crystal & symmetry & theory & ΔE_coh (DMC − DFT) [eV atom⁻¹] \\
\hline
orthorhombic Al₂O₃ & No. 33 & diffusion Monte Carlo on cohesion (with LDA's fixed nodes, against r2SCAN) & 0.04 \\